Relaxed structures from a DFT study of N on Si's site near the interface of SiO2 on Si(001)

They can include metastable forms and reference structures, such as a clean host or a free molecule. Learned potentials proposed many of the starting structures, and made any amorphous part.

A periodic cell (H6NO86Si165, charge -1), relaxed in r2SCAN:
258
Lattice="12.1738 0 0 0 12.1738 0 -0.3008 0.1299 29.8115" pbc="T T T"
O 0.957 8.38 0.017
O 5.973 6.103 0.12
O 3.808 1.434 0.227
Si 9.331 11.29 0.159
Si 2.457 8.994 0.422
O 10.431 10.17 0.531
Si 2.26 0.963 0.565
Si 5.287 1.961 0.725
Si 4.485 5.585 0.66
Si 7.458 6.645 0.708
Si 11.717 7.748 0.666
Si 7.094 10.598 0.661
Si 11.898 3.951 0.759
Si 9.555 3.318 0.94
O 9.778 0.352 1.084
Si 2.323 11.026 1.71
Si 3.514 7.382 1.83
Si 6.111 0.124 1.96
Si 1.105 2.472 1.973
Si 12.081 5.923 1.995
Si 7.197 8.623 1.96
Si 10.919 9.511 1.98
Si 4.814 3.772 2.1
Si 8.399 4.992 2.078
Si 9.623 1.446 2.298
Si 0.532 10.505 3.233
Si 4.172 11.605 3.174
Si 2.906 3.182 3.342
Si 1.749 6.702 3.256
Si 5.314 8.044 3.263
Si 10.241 5.595 3.415
Si 9.03 9.146 3.361
Si 7.749 0.756 3.523
Si 11.576 1.818 3.486
Si 6.625 4.312 3.46
Si 3.542 1.26 4.596
Si 1.123 8.602 4.564
Si 4.755 9.847 4.646
Si 10.859 3.713 4.724
Si 2.336 4.983 4.716
Si 5.967 6.211 4.669
Si 8.44 11.014 4.711
Si 0.007 0.043 4.832
Si 9.628 7.382 4.78
Si 7.115 2.537 4.911
Si 11.501 8.02 6.022
Si 2.927 9.225 5.987
Si 6.59 10.41 6.044
Si 9.047 3.098 6.112
Si 0.516 4.353 6.061
Si 4.16 5.568 6.052
Si 7.777 6.754 6.08
Si 10.28 11.609 6.075
Si 1.851 0.76 6.161
Si 5.205 1.905 6.168
Si 5.981 0.049 7.429
Si 9.766 1.289 7.431
Si 8.316 4.89 7.439
Si 12.046 6.174 7.377
Si 3.537 7.404 7.366
Si 7.19 8.579 7.427
Si 10.884 9.794 7.433
Si 2.403 11.026 7.42
Si 1.415 2.734 7.521
Si 4.401 3.734 7.522
N 2.76 3.691 8.303
Si 7.874 0.662 8.74
Si 10.213 5.508 8.741
Si 1.724 6.736 8.716
Si 11.661 1.926 8.759
Si 6.432 4.211 8.767
Si 5.378 7.913 8.771
Si 9.045 9.151 8.776
Si 0.552 10.418 8.759
Si 4.199 11.576 8.836
Si 2.415 4.732 9.757
Si 3.545 1.281 10.048
Si -0.027 0.072 10.133
Si 7.192 2.436 10.126
Si 10.886 3.687 10.102
Si 5.986 6.064 10.125
Si 9.635 7.298 10.129
Si 1.127 8.549 10.08
Si 4.799 9.729 10.122
Si 8.446 11 10.105
Si 0.666 4.195 11.327
Si 5.359 1.746 11.432
Si 9.049 3.072 11.448
Si 4.123 5.358 11.373
Si 11.495 7.896 11.439
Si 2.957 9.094 11.437
Si 10.288 11.612 11.441
Si 1.831 0.597 11.473
Si 7.819 6.648 11.496
Si 6.623 10.368 11.462
Si 0.037 6.026 12.714
Si 9.687 1.27 12.81
Si 1.212 2.429 12.838
Si 4.816 3.575 12.795
Si 3.517 7.235 12.761
Si 7.198 8.514 12.774
Si 10.848 9.737 12.754
Si 2.337 10.905 12.778
Si 6.016 12.185 12.839
Si 8.457 4.831 12.901
Si 10.406 5.458 14.121
Si 5.359 7.904 14.101
Si 9.005 9.159 14.102
Si 0.51 10.271 14.095
Si 4.152 11.503 14.123
Si 7.853 0.699 14.165
Si 11.521 1.874 14.179
Si 6.576 4.185 14.244
Si 1.752 6.636 14.212
Si 3.062 2.97 14.251
Si 9.761 7.35 15.389
Si 8.393 11.017 15.439
Si -0.087 12.121 15.402
Si 5.99 6.125 15.46
Si 1.07 8.478 15.54
Si 4.781 9.714 15.514
Si 3.595 1.062 15.61
Si 10.938 3.677 15.613
Si 2.517 4.84 15.578
Si 7.16 2.356 15.728
Si 7.968 6.562 16.61
Si 10.306 11.389 16.715
Si 2.848 9.301 16.796
Si 6.445 10.874 16.751
Si 1.788 12.232 16.795
Si 8.894 3.527 16.865
Si 0.696 4.277 16.909
Si 11.277 8.408 16.865
Si 5.545 1.006 16.979
Si 4.32 5.532 16.993
O 8.304 5.041 17.122
O 10.782 9.91 17.241
O 2.335 10.77 17.299
O 0.43 5.724 17.616
H 4.814 4.314 17.706
H 10.064 0.088 17.898
O 7.876 7.611 17.867
O 1.293 0.699 18.215
O 1.045 3.287 18.168
O 3.095 8.39 18.157
O 6.876 10.125 18.168
O 9.224 3.075 18.414
O 11.357 7.795 18.382
Si 4.163 7.256 18.636
Si 11.72 6.3 18.834
Si 7.047 8.639 18.79
Si 1.595 2.045 19.036
O 10.377 5.43 18.98
O 5.567 8.011 18.959
Si 4.624 1.321 19.186
O 3.206 2.159 19.242
Si 9.666 4.115 19.583
O 4.348 12.002 19.809
O 3.725 6.686 20.124
O 5.637 2.115 20.183
O 0.405 6.291 20.186
O 7.853 8.788 20.185
O 0.791 1.948 20.444
O 8.407 4.616 20.441
O 10.752 3.376 20.49
H 2.138 11.008 20.584
O 6.08 5.712 20.806
Si 3.469 11.387 21.049
O 8.015 1.463 21.092
H 2.418 7.922 21.051
O 8.713 11.132 21.12
O 10.601 0.844 21.167
Si 11.545 2.173 21.183
Si 4.708 6.343 21.386
Si 6.557 2.016 21.507
Si 7.277 4.91 21.531
Si 8.127 9.675 21.51
Si 9.113 0.42 21.661
Si 0.551 6.922 21.66
O 1.742 8.008 21.733
O 4.207 10.096 21.688
O 6.727 3.504 22.124
O 11.35 7.651 22.075
O 3.349 0.353 22.201
O 5.052 7.69 22.2
O 4.006 5.233 22.326
O 6.728 9.794 22.3
O 9.206 9.017 22.497
O 5.865 1.063 22.633
O 0.794 5.663 22.648
Si 5.237 9.249 22.585
O 11.791 2.65 22.713
O 7.782 5.823 22.774
Si 4.34 1.132 23.206
O 3.91 2.684 23.18
O 9.983 4.579 23.201
Si 10.399 8.236 23.225
O 9.02 0.496 23.281
Si 3.885 4.231 23.591
Si 11.008 3.506 23.842
Si 8.963 5.648 23.868
O 9.742 7.04 24.108
Si 1.083 5.298 24.186
O 11.269 9.164 24.236
O 4.991 9.432 24.185
O 2.466 4.498 24.305
O 11.297 0.241 24.47
Si 9.842 0.928 24.597
O 4.246 0.453 24.681
O 10.086 2.519 24.726
O -0.085 4.31 24.739
O 5.052 4.521 24.685
O 1.138 6.663 25.036
O 1.694 12.008 24.965
O 4.808 7.064 25.135
O 8.407 5.117 25.282
Si 5.433 8.52 25.455
O 7.059 8.522 25.618
Si 0.22 12.168 25.617
Si 3.085 0.116 25.761
Si 11.173 9.387 25.848
O 9.075 0.461 25.919
Si 4.951 5.631 25.863
O 9.583 9.437 26.128
O -0.243 10.759 26.31
Si 1.119 7.382 26.482
O 2.258 8.533 26.5
O 0.316 1.329 26.575
O 11.863 8.14 26.637
Si 8.062 9.293 26.643
O 2.91 1.409 26.73
O 6.29 5.767 26.746
O 3.306 11.018 26.726
Si 7.764 5.107 26.761
O 3.683 5.263 26.774
O 7.456 10.785 26.831
O 4.81 8.989 26.88
O 7.478 3.592 27.224
Si 8.277 12.128 27.211
Si 3.315 9.494 27.26
Si 1.561 1.942 27.468
O 1.756 3.564 27.621
O 1.39 6.22 27.597
O 7.266 1.077 27.761
Si 2.485 5.02 27.824
O 8.737 5.931 27.767
O 8.135 8.508 28.051
Si 7.285 2.547 28.436
O 9.307 11.774 28.404
Si 8.726 7.196 28.821
O 3.002 9.414 28.846
O 1.275 1.23 28.895
H -0.187 4.304 29.155
H 5.999 10.528 29.23
O 5.885 2.643 29.259
O 3.167 5.175 29.285
O 10.249 7.506 29.347
O 8.555 2.811 29.392

A periodic cell (H6NO86Si165, charge -1), relaxed in r2SCAN:
258
Lattice="12.1738 0 0 0 12.1738 0 -0.3008 0.1299 29.8115" pbc="T T T"
O 0.997 8.348 0.03
O 6.034 6.069 0.143
Si 9.427 11.287 0.13
O 3.857 1.403 0.221
Si 2.493 8.968 0.438
O 10.482 10.13 0.519
Si 2.307 0.942 0.569
Si 7.178 10.609 0.645
Si 5.331 1.938 0.727
Si 4.532 5.565 0.664
Si 7.518 6.631 0.717
Si 11.76 7.71 0.68
Si 11.966 3.932 0.765
Si 9.621 3.312 0.927
O 9.963 0.364 0.989
Si 2.366 11.006 1.721
Si 3.563 7.356 1.845
Si 7.257 8.627 1.936
Si 6.157 0.1 1.955
Si 1.173 2.455 1.982
Si 12.147 5.891 2.019
Si 10.963 9.482 1.976
Si 4.862 3.75 2.098
Si 8.49 4.982 2.086
Si 9.726 1.411 2.236
Si 5.381 8.045 3.234
Si 0.573 10.47 3.236
Si 4.21 11.591 3.193
Si 1.812 6.649 3.294
Si 7.867 0.704 3.441
Si 2.965 3.159 3.361
Si 6.697 4.302 3.424
Si 9.082 9.114 3.357
Si 11.639 1.799 3.483
Si 10.333 5.541 3.467
Si 3.603 1.254 4.629
Si 6.046 6.217 4.621
Si 1.165 8.564 4.565
Si 4.786 9.815 4.647
Si 8.478 10.982 4.694
Si 7.262 2.497 4.795
Si 11.003 3.66 4.8
Si 2.433 4.939 4.777
Si 9.694 7.359 4.781
Si 0.031 12.186 4.823
Si 4.311 5.525 6.034
Si 11.561 7.977 6.037
Si 2.965 9.15 5.995
Si 6.611 10.405 6.037
Si 5.386 1.936 6.051
Si 9.116 3.084 6.094
Si 7.833 6.752 6.063
Si 10.299 11.574 6.073
Si 1.864 0.709 6.167
Si 0.674 4.26 6.201
Si 5.967 0.077 7.377
Si 9.676 1.233 7.418
Si 4.713 3.714 7.419
Si 8.46 4.915 7.414
Si -0.041 6.133 7.402
Si 3.593 7.318 7.364
Si 7.205 8.573 7.412
Si 10.892 9.752 7.431
Si 2.368 10.956 7.391
Si 1.329 2.5 7.735
Si 7.805 0.657 8.74
Si 6.583 4.296 8.672
Si 10.297 5.506 8.748
Si 1.826 6.541 8.738
Si 4.106 11.728 8.749
Si 11.496 1.825 8.782
Si 5.367 7.984 8.764
Si 9.041 9.141 8.775
Si 0.552 10.328 8.773
N 2.374 2.84 9.19
Si 3.282 1.484 9.986
Si 2.336 4.497 9.962
Si 7.169 2.497 10.076
Si 10.853 3.659 10.123
Si 5.959 6.084 10.089
Si 9.623 7.282 10.126
Si 1.147 8.421 10.069
Si 4.728 9.848 10.09
Si 8.399 10.995 10.093
Si 12.06 12.163 10.138
Si 5.249 1.9 11.319
Si 4.103 5.361 11.382
Si 11.47 7.891 11.442
Si 2.925 9.113 11.418
Si 6.563 10.397 11.439
Si 1.685 0.636 11.493
Si 8.995 3.091 11.453
Si 0.54 4.225 11.458
Si 7.776 6.661 11.481
Si 10.211 11.595 11.462
Si 5.89 0.081 12.728
Si 9.629 1.286 12.806
Si 4.774 3.622 12.832
Si -0.058 6.062 12.789
Si 3.482 7.256 12.751
Si 7.141 8.531 12.753
Si 10.798 9.73 12.755
Si 2.288 10.926 12.751
Si 1.117 2.449 12.907
Si 8.402 4.851 12.907
Si 7.741 0.744 14.095
Si 5.316 7.918 14.098
Si 8.944 9.161 14.093
Si 0.456 10.305 14.081
Si 4.095 11.535 14.097
Si 11.433 1.878 14.227
Si 10.322 5.479 14.166
Si 1.708 6.673 14.217
Si 3.008 2.989 14.265
Si 6.539 4.207 14.27
Si 9.678 7.366 15.416
Si 8.307 11.053 15.368
Si -0.147 12.127 15.422
Si 5.938 6.148 15.474
Si 1.014 8.521 15.539
Si 4.727 9.74 15.491
Si 3.546 1.078 15.607
Si 10.879 3.696 15.644
Si 2.473 4.872 15.582
Si 7.11 2.366 15.73
Si 7.904 6.566 16.643
Si 6.397 10.887 16.728
Si 10.21 11.409 16.685
Si 1.739 0.08 16.798
Si 2.797 9.33 16.794
Si 8.843 3.532 16.886
Si 0.657 4.306 16.914
Si 11.202 8.436 16.861
Si 5.499 1.01 16.972
Si 4.272 5.556 17.006
O 8.232 5.038 17.138
O 10.643 9.921 17.225
O 2.295 10.798 17.31
O 0.391 5.761 17.603
H 4.768 4.337 17.714
H 9.946 0.108 17.862
O 7.821 7.593 17.913
O 3.051 8.412 18.148
O 6.863 10.134 18.131
O 1.252 0.739 18.21
O 1.032 3.329 18.176
O 9.182 3.088 18.434
O 11.32 7.83 18.38
Si 4.124 7.288 18.643
Si 11.684 6.331 18.827
Si 7.008 8.665 18.797
Si 1.577 2.078 19.036
O 10.343 5.453 18.96
O 5.515 8.067 18.967
Si 4.6 1.325 19.185
O 3.189 2.173 19.235
Si 9.645 4.14 19.585
O 4.321 12.009 19.813
O 3.7 6.716 20.134
O 5.626 2.116 20.169
O 0.374 6.308 20.175
O 7.817 8.831 20.188
O 0.784 1.981 20.447
O 10.751 3.413 20.479
O 8.396 4.644 20.453
H 2.12 11.013 20.604
O 6.066 5.743 20.798
O 10.591 0.875 21.143
O 8.009 1.493 21.091
H 2.399 7.935 21.057
O 8.7 11.161 21.118
Si 3.451 11.398 21.063
Si 11.533 2.204 21.176
Si 4.694 6.368 21.389
Si 6.543 2.032 21.497
Si 7.254 4.932 21.532
Si 8.112 9.707 21.516
Si 9.109 0.448 21.653
Si 0.527 6.936 21.651
O 1.703 8.039 21.716
O 4.196 10.115 21.709
O 6.695 3.523 22.108
O 11.317 7.649 22.062
O 3.336 0.37 22.207
O 5.043 7.711 22.205
O 4.003 5.248 22.325
O 6.719 9.821 22.315
O 9.198 9.044 22.494
O 5.859 1.072 22.621
O 0.793 5.683 22.641
Si 5.231 9.267 22.601
O 11.774 2.671 22.708
O 7.758 5.834 22.782
Si 4.338 1.141 23.207
O 3.911 2.693 23.179
O 9.971 4.596 23.197
Si 10.384 8.249 23.22
O 9.039 0.522 23.272
Si 3.886 4.241 23.587
Si 11 3.528 23.842
Si 8.948 5.661 23.867
O 9.719 7.058 24.103
Si 1.086 5.314 24.179
O 11.281 9.161 24.222
O 4.997 9.438 24.204
O 2.463 4.504 24.294
O 11.32 0.265 24.467
Si 9.86 0.943 24.592
O 4.259 0.454 24.679
O 10.091 2.536 24.733
O -0.089 4.334 24.73
O 5.058 4.526 24.676
O 1.157 6.673 25.034
O 1.713 12.008 24.967
O 4.828 7.063 25.139
O 8.405 5.118 25.279
Si 5.451 8.519 25.466
O 7.076 8.512 25.624
Si 0.238 12.175 25.617
Si 3.104 0.111 25.765
Si 11.191 9.386 25.836
O 9.088 0.454 25.9
Si 4.966 5.628 25.863
O 9.601 9.434 26.108
O -0.23 10.76 26.294
Si 1.138 7.382 26.486
O 2.279 8.531 26.511
O 0.34 1.326 26.585
O 11.882 8.143 26.631
Si 8.088 9.28 26.644
O 2.934 1.405 26.733
O 3.325 11.012 26.73
Si 7.775 5.093 26.764
O 3.692 5.26 26.763
O 6.3 5.752 26.755
O 7.481 10.772 26.832
O 4.832 8.984 26.892
O 7.492 3.572 27.211
Si 8.318 12.107 27.204
Si 3.336 9.49 27.273
Si 1.588 1.936 27.478
O 1.784 3.558 27.63
O 1.407 6.214 27.596
O 7.327 1.057 27.785
Si 2.507 5.018 27.828
O 8.759 5.909 27.764
O 8.19 8.49 28.045
Si 7.331 2.537 28.438
O 9.379 11.726 28.361
Si 8.769 7.173 28.821
O 1.312 1.218 28.903
O 3.031 9.403 28.859
H -0.106 4.302 29.168
H 6.104 10.527 29.203
O 5.934 2.623 29.266
O 3.21 5.18 29.279
O 8.608 2.833 29.373
O 10.296 7.461 29.356

A periodic cell (H6NO86Si165, charge -1), relaxed in r2SCAN:
258
Lattice="12.1738 0 0 0 12.1738 0 -0.3008 0.1299 29.8115" pbc="T T T"
O 0.972 8.329 0.023
O 5.993 6.06 0.133
O 3.816 1.395 0.23
Si 9.347 11.256 0.155
Si 2.467 8.953 0.43
O 10.43 10.118 0.517
Si 2.267 0.928 0.568
Si 5.294 1.924 0.729
Si 4.497 5.551 0.663
Si 7.476 6.612 0.718
Si 11.73 7.692 0.668
Si 7.109 10.558 0.675
Si 11.912 3.913 0.767
Si 9.565 3.29 0.937
O 9.826 0.318 1.065
Si 2.33 10.986 1.709
Si 3.526 7.338 1.847
Si 6.117 0.085 1.962
Si 1.118 2.435 1.982
Si 12.103 5.876 2.014
Si 7.203 8.579 1.98
Si 10.921 9.453 1.962
Si 4.822 3.736 2.102
Si 8.428 4.964 2.094
Si 9.642 1.41 2.279
Si 0.528 10.44 3.208
Si 4.176 11.565 3.181
Si 1.772 6.641 3.285
Si 5.322 7.985 3.289
Si 2.921 3.14 3.354
Si 10.275 5.542 3.448
Si 9.048 9.097 3.364
Si 7.776 0.712 3.502
Si 11.583 1.783 3.487
Si 6.639 4.283 3.454
Si 3.551 1.22 4.608
Si 1.129 8.553 4.562
Si 5.961 6.143 4.714
Si 4.756 9.802 4.651
Si 8.45 10.972 4.699
Si 10.921 3.663 4.775
Si 2.362 4.922 4.759
Si 9.651 7.341 4.792
Si -0.012 12.145 4.786
Si 7.156 2.503 4.876
Si 11.529 7.964 6.041
Si 2.933 9.159 5.99
Si 6.597 10.377 6.033
Si 1.808 0.678 6.109
Si 5.261 1.887 6.131
Si 9.064 3.075 6.109
Si 0.591 4.255 6.149
Si 4.171 5.458 6.139
Si 7.79 6.729 6.085
Si 10.28 11.566 6.07
Si 5.992 0.036 7.392
Si 9.734 1.25 7.418
Si 8.368 4.884 7.438
Si -0.073 6.121 7.403
Si 3.551 7.346 7.383
Si 7.199 8.562 7.423
Si 10.891 9.756 7.432
Si 2.377 10.977 7.387
Si 1.402 2.524 7.566
Si 4.511 3.61 7.595
Si 7.85 0.661 8.734
Si 11.608 1.878 8.737
N 2.967 3.075 8.74
Si 10.25 5.5 8.748
Si 6.488 4.252 8.755
Si 1.781 6.623 8.759
Si 5.368 7.96 8.769
Si 9.046 9.145 8.777
Si 0.554 10.374 8.762
Si 4.151 11.676 8.761
Si 3.475 1.486 9.899
Si 2.475 4.654 9.906
Si -0.063 0.049 10.113
Si 7.221 2.476 10.108
Si 10.914 3.675 10.1
Si 5.976 6.099 10.129
Si 9.642 7.296 10.129
Si 1.148 8.493 10.073
Si 4.765 9.82 10.097
Si 8.435 11.007 10.094
Si 1.79 0.715 11.395
Si 5.317 1.876 11.351
Si 9.065 3.102 11.447
Si 0.653 4.244 11.37
Si 4.126 5.441 11.429
Si 11.495 7.912 11.439
Si 2.95 9.138 11.423
Si 6.599 10.409 11.442
Si 10.264 11.625 11.443
Si 7.812 6.678 11.493
Si 0.016 6.064 12.741
Si 10.841 9.76 12.745
Si 2.346 10.998 12.704
Si 5.951 0.084 12.761
Si 9.676 1.298 12.805
Si 4.812 3.645 12.814
Si 3.524 7.311 12.792
Si 7.184 8.553 12.762
Si 1.186 2.479 12.856
Si 8.454 4.862 12.9
Si 0.516 10.345 14.045
Si 7.8 0.757 14.114
Si 10.389 5.495 14.137
Si 5.363 7.96 14.122
Si 8.992 9.193 14.091
Si 4.135 11.558 14.099
Si 11.5 1.903 14.187
Si 1.744 6.69 14.216
Si 3.053 3.012 14.255
Si 6.58 4.224 14.256
Si 9.737 7.387 15.393
Si 8.356 11.07 15.39
Si -0.096 12.154 15.394
Si 5.984 6.165 15.467
Si 1.06 8.553 15.515
Si 4.773 9.775 15.506
Si 3.587 1.103 15.607
Si 10.931 3.71 15.618
Si 2.508 4.888 15.579
Si 7.151 2.392 15.729
Si 7.957 6.591 16.622
Si 6.438 10.919 16.743
Si 10.272 11.436 16.678
Si 1.776 0.099 16.789
Si 11.255 8.463 16.846
Si 2.838 9.35 16.788
Si 8.894 3.556 16.869
Si 0.691 4.315 16.912
Si 5.537 1.041 16.98
Si 4.314 5.568 16.995
O 8.299 5.068 17.124
O 10.715 9.952 17.219
O 2.328 10.816 17.305
O 0.412 5.766 17.602
H 4.806 4.349 17.707
H 10.025 0.142 17.853
O 7.865 7.627 17.887
O 3.084 8.425 18.14
O 6.886 10.155 18.146
O 1.268 0.75 18.199
O 1.05 3.34 18.18
O 9.234 3.112 18.418
O 11.358 7.847 18.362
Si 4.154 7.296 18.631
Si 11.714 6.351 18.825
Si 7.039 8.675 18.788
Si 1.587 2.083 19.036
O 10.37 5.481 18.988
O 5.552 8.064 18.954
Si 4.614 1.337 19.189
O 3.198 2.176 19.243
Si 9.671 4.156 19.586
O 4.341 12.016 19.81
O 3.721 6.722 20.119
O 5.627 2.129 20.186
O 0.411 6.344 20.17
O 7.84 8.824 20.186
O 0.786 1.977 20.444
O 8.406 4.639 20.444
O 10.763 3.42 20.489
H 2.136 11.013 20.583
O 6.075 5.731 20.796
O 10.591 0.876 21.149
O 8.004 1.476 21.091
H 2.409 7.96 21.078
O 8.719 11.149 21.13
Si 3.466 11.395 21.051
Si 11.538 2.202 21.18
Si 4.703 6.362 21.379
Si 6.549 2.03 21.509
Si 7.269 4.927 21.528
Si 8.121 9.697 21.518
Si 9.111 0.442 21.66
Si 0.541 6.944 21.658
O 4.203 10.105 21.692
O 1.733 8.027 21.761
O 6.718 3.521 22.119
O 11.331 7.662 22.065
O 3.344 0.358 22.204
O 5.055 7.702 22.201
O 4.001 5.243 22.31
O 6.721 9.818 22.306
O 9.191 9.024 22.507
O 5.86 1.076 22.636
O 0.774 5.675 22.637
Si 5.235 9.26 22.591
O 11.778 2.657 22.716
O 7.77 5.835 22.776
Si 4.334 1.139 23.208
O 3.901 2.689 23.172
O 9.963 4.571 23.206
Si 10.387 8.238 23.227
O 9.027 0.523 23.279
Si 3.878 4.239 23.575
Si 10.999 3.51 23.85
Si 8.95 5.648 23.87
O 9.736 7.036 24.106
Si 1.074 5.309 24.174
O 11.268 9.158 24.235
O 4.994 9.432 24.193
O 2.457 4.506 24.283
O 11.301 0.239 24.472
Si 9.848 0.929 24.604
O 4.242 0.455 24.682
O 10.095 2.519 24.75
O -0.092 4.324 24.735
O 5.046 4.524 24.668
O 1.14 6.668 25.029
O 1.696 11.995 24.971
O 4.803 7.059 25.135
O 8.391 5.112 25.28
Si 5.436 8.512 25.459
O 7.061 8.502 25.623
Si 0.222 12.159 25.621
Si 11.173 9.377 25.849
Si 3.087 12.278 25.767
O 9.076 0.441 25.915
Si 4.945 5.623 25.856
O 9.584 9.422 26.126
O -0.246 10.75 26.31
Si 1.122 7.374 26.482
O 2.262 8.524 26.503
O 0.319 1.317 26.581
O 11.866 8.131 26.638
Si 8.067 9.27 26.649
O 2.913 1.396 26.737
O 6.279 5.75 26.747
O 3.31 11.006 26.733
Si 7.751 5.086 26.761
O 3.675 5.246 26.761
O 7.458 10.762 26.835
O 4.815 8.978 26.885
O 7.462 3.569 27.216
Si 8.282 12.104 27.21
Si 3.319 9.481 27.268
Si 1.564 1.927 27.476
O 1.757 3.549 27.626
O 1.391 6.206 27.591
O 7.276 1.054 27.764
Si 2.486 5.006 27.822
O 8.73 5.9 27.768
O 8.154 8.479 28.053
Si 7.288 2.526 28.434
O 9.315 11.741 28.399
Si 8.736 7.162 28.824
O 1.279 1.21 28.901
O 3.011 9.383 28.853
H -0.168 4.278 29.165
H 6.019 10.475 29.242
O 5.891 2.611 29.264
O 3.18 5.162 29.277
O 10.268 7.445 29.344
O 8.561 2.804 29.382
